amorphous InGaZnO4 generated with a cooling rate of 3 K/ps, Ga atom (neighbours O at 1.82, 1.85 and 1.87 Å; nearest metal Zn at 3.04 Å; 1.8 Å from the defect) with the most spin in its sphere at an O vacancy (charge +1; the missing O was bonded to 1 In and 2 Ga; nearest metals Ga at 1.8 Å, Ga at 2.0 Å, In at 2.5 Å, In at 3.2 Å and Ga at 3.7 Å)
functional: LAK on r²SCAN geometries
remark: a learned potential made the glass; this form is never the stable one in HSE06
s-projected atomic spin population (PAW sphere): 0.052 electrons
p-orbital spin population in the atom's PAW sphere: 0.073 electrons
atomic d spin population ρd within the PAW radius: 0.010 electrons

amorphous multicomponent oxide with In, Ga and Zn cations in a mole ratio of 1:1:2, O atom (neighbours Ga at 1.86 Å (which has 4 O), Zn at 1.96 Å (4 O), In at 2.15 Å (3 O); 4.35 Å from the defect) at an O vacancy holding one H (charge 0; as H on metal; the missing O was bonded to 1 In, 1 Ga and 2 Zn; nearest metals Ga at 1.8 Å, Zn at 2.3 Å, In at 2.5 Å, Zn at 2.5 Å and Ga at 3.4 Å)
functional: HSE06 on r²SCAN geometries
remark: a learned potential made the glass; this form is never the stable one in HSE06
s-projected atomic spin population (PAW sphere): 0.006 electrons
p-orbital spin population in the atom's PAW sphere: 0.061 electrons

amorphous ternary oxide containing indium and gallium in a mole ratio of 3 to 1, In atom (neighbours O at 2.08, 2.08, 2.14, 2.18 and 2.29 Å; nearest metal In at 3.11 Å; 3.27 Å from the defect) at an O vacancy holding one H (charge 0; as H on metal; the missing O was bonded to 4 In; nearest metals In at 1.9 Å, In at 2.0 Å, In at 2.4 Å, In at 3.8 Å and In at 3.8 Å)
functional: r²SCAN
remark: a learned potential made the glass; it may ionize in a larger cell; this form is never the stable one in HSE06
s-projected atomic spin population (PAW sphere): 0.006 electrons
p-orbital spin population in the atom's PAW sphere: 0.004 electrons
atomic d spin population ρd within the PAW radius: 0.001 electrons

amorphous multicomponent oxide with In, Ga and Zn cations in a mole ratio of 1:4:1, O atom (neighbours Ga at 1.91 Å (which has 4 O), Ga at 2.16 Å (5 O), In at 2.21 Å (5 O), In at 2.23 Å (6 O); 3.27 Å from the defect) at an O vacancy (charge +1; the missing O was bonded to 1 In, 2 Ga and 1 Zn; nearest metals In at 2.1 Å, Ga at 2.4 Å, Zn at 2.6 Å, Ga at 2.8 Å and Zn at 3.2 Å)
functional: HSE06 on r²SCAN geometries
remark: a learned potential made the glass; this form is never the stable one in HSE06
s-projected atomic spin population (PAW sphere): 0.011 electrons
p-orbital spin population in the atom's PAW sphere: 0.100 electrons

amorphous multicomponent oxide with In, Ga and Zn cations in a mole ratio of 3:2:1, O atom (neighbours Ga at 1.99 Å (which has 5 O), Zn at 2.10 Å (5 O), In at 2.16 Å (6 O), In at 2.27 Å (6 O); 6.46 Å from the defect) at interstitial H (charge 0; as H on metal; nearest metals Ga at 1.8 Å, In at 2.0 Å, Zn at 2.4 Å, In at 2.5 Å and Ga at 2.8 Å)
functional: HSE06 on r²SCAN geometries
remark: a learned potential made the glass; the structure isn't a minimum in HSE06; this form is never the stable one in HSE06
s-projected atomic spin population (PAW sphere): 0.002 electrons
p-orbital spin population in the atom's PAW sphere: 0.085 electrons

amorphous In-Ga-Zn oxide (In:Ga:Zn = 5:1:6), In atom (neighbours O at 2.09, 2.10, 2.12, 2.15 and 2.28 Å; nearest metal Zn at 3.01 Å; 4.16 Å from the defect) at interstitial H (charge 0; as H on metal; nearest metals Zn at 1.8 Å, Zn at 1.9 Å, In at 2.1 Å, Zn at 2.1 Å and In at 3.2 Å)
functional: HSE06 on r²SCAN geometries
remark: a learned potential made the glass; the structure isn't a minimum in HSE06; this form is never the stable one in HSE06
s-projected atomic spin population (PAW sphere): -0.002 electrons
p-orbital spin population in the atom's PAW sphere: 0.002 electrons
atomic d spin population ρd within the PAW radius: 0.003 electrons

amorphous In-Ga-Zn oxide (In:Ga:Zn = 1:3:6), In atom (neighbours O at 2.17, 2.17, 2.19, 2.21, 2.21 and 2.25 Å; nearest metal Zn at 2.96 Å; 7.25 Å from the defect) at an O vacancy (charge +1; the missing O was bonded to 2 Ga and 1 Zn; nearest metals Ga at 1.8 Å, Zn at 2.2 Å, Ga at 2.3 Å, Zn at 3.1 Å and Ga at 3.1 Å)
functional: LAK on r²SCAN geometries
remark: a learned potential made the glass; it may ionize in a larger cell; this form is never the stable one in HSE06
s-projected atomic spin population (PAW sphere): 0.001 electrons
p-orbital spin population in the atom's PAW sphere: 0.000 electrons
atomic d spin population ρd within the PAW radius: 0.000 electrons

amorphous In-Zn oxide (In:Zn = 2:1), O atom (neighbours In at 2.08 Å (which has 3 O), In at 2.12 Å (5 O), In at 2.29 Å (6 O); 2.53 Å from the defect) at an O vacancy (charge +1; the missing O was bonded to 4 In; nearest metals In at 1.7 Å, In at 2.4 Å, In at 2.5 Å, In at 2.8 Å and Zn at 3.6 Å)
functional: HSE06 on r²SCAN geometries
remark: a learned potential made the glass; it may ionize in a larger cell; this form is never the stable one in HSE06
s-projected atomic spin population (PAW sphere): 0.004 electrons
p-orbital spin population in the atom's PAW sphere: 0.063 electrons

amorphous ternary oxide containing gallium and zinc in a mole ratio of 1 to 1, O atom (neighbours Ga at 1.86 Å (which has 3 O), Zn at 1.90 Å (4 O), Zn at 1.94 Å (5 O); 2.87 Å from the defect) at an O vacancy (charge +1; the missing O was bonded to 2 Ga and 1 Zn; nearest metals Ga at 1.6 Å, Zn at 2.6 Å, Ga at 2.7 Å, Ga at 3.1 Å and Zn at 3.2 Å)
functional: HSE06 on r²SCAN geometries
remark: a learned potential made the glass; this form is never the stable one in HSE06
s-projected atomic spin population (PAW sphere): 0.008 electrons
p-orbital spin population in the atom's PAW sphere: 0.054 electrons

amorphous multicomponent oxide with In, Ga and Zn cations in a mole ratio of 1:3:2, Ga atom (neighbours O at 1.83, 1.86, 1.98 and 2.01 Å; nearest metal Ga at 2.77 Å; 1.79 Å from the defect) at an O vacancy (charge +1; the missing O was bonded to 1 In and 2 Ga; nearest metals Ga at 1.8 Å, Ga at 1.8 Å, In at 2.5 Å, Ga at 3.0 Å and Zn at 3.2 Å)
functional: r²SCAN
remark: a learned potential made the glass; this form is never the stable one in HSE06
s-projected atomic spin population (PAW sphere): 0.035 electrons
p-orbital spin population in the atom's PAW sphere: 0.064 electrons
atomic d spin population ρd within the PAW radius: 0.019 electrons

amorphous multicomponent oxide with In, Ga and Zn cations in a mole ratio of 2:1:1, O atom (neighbours Ga at 1.88 Å (which has 2 O), Zn at 2.04 Å (4 O), Zn at 2.19 Å (5 O), In at 2.29 Å (6 O); 3.13 Å from the defect) at an O vacancy holding one H (charge 0; as H on metal; the missing O was bonded to 1 In, 1 Ga and 1 Zn; nearest metals Zn at 2.0 Å, Ga at 2.2 Å, In at 2.2 Å, Ga at 3.0 Å and Zn at 3.5 Å)
functional: LAK on r²SCAN geometries
remark: a learned potential made the glass; the structure isn't a minimum in HSE06; it may ionize in a larger cell; this form is never the stable one in HSE06
s-projected atomic spin population (PAW sphere): 0.009 electrons
p-orbital spin population in the atom's PAW sphere: 0.098 electrons

amorphous In-Ga oxide (In:Ga = 1:5), Ga atom (neighbours O at 1.83 and 1.85 Å; H at 1.58 Å; nearest metal In at 3.11 Å; 1.58 Å from the defect) at an O vacancy holding one H (charge 0; as H on metal; the missing O was bonded to 3 Ga; nearest metals Ga at 1.8 Å, Ga at 2.1 Å, Ga at 2.3 Å, Ga at 3.2 Å and Ga at 3.3 Å)
functional: HSE06 on r²SCAN geometries
remark: a learned potential made the glass; it may ionize in a larger cell; this form is never the stable one in HSE06
s-projected atomic spin population (PAW sphere): 0.037 electrons
p-orbital spin population in the atom's PAW sphere: 0.071 electrons
atomic d spin population ρd within the PAW radius: 0.012 electrons

amorphous multicomponent oxide with In, Ga and Zn cations in a mole ratio of 1:2:1, Ga atom (neighbours O at 1.94, 1.96, 2.00, 2.03, 2.07 and 2.12 Å; nearest metal Zn at 2.99 Å; 3.47 Å from the defect) at interstitial H (charge 0; as H on metal; nearest metals Zn at 1.7 Å, Zn at 2.6 Å, Ga at 2.9 Å, Ga at 3.2 Å and Zn at 3.3 Å)
functional: HSE06 on r²SCAN geometries
remark: a learned potential made the glass; the structure isn't a minimum in HSE06; this form is never the stable one in HSE06
s-projected atomic spin population (PAW sphere): -0.001 electrons
p-orbital spin population in the atom's PAW sphere: -0.001 electrons
atomic d spin population ρd within the PAW radius: 0.001 electrons

amorphous ternary oxide containing gallium and zinc in a mole ratio of 2 to 1, Ga atom (neighbours O at 1.78, 1.83, 1.88 and 1.90 Å; nearest metal Ga at 2.97 Å; 4.34 Å from the defect) at an O vacancy (charge +1; the missing O was bonded to 3 Ga; nearest metals Ga at 1.8 Å, Ga at 1.8 Å, Ga at 2.6 Å, Ga at 3.5 Å and Ga at 3.5 Å)
functional: LAK on r²SCAN geometries
remark: a learned potential made the glass; this form is never the stable one in HSE06
s-projected atomic spin population (PAW sphere): 0.003 electrons
p-orbital spin population in the atom's PAW sphere: 0.003 electrons
atomic d spin population ρd within the PAW radius: 0.001 electrons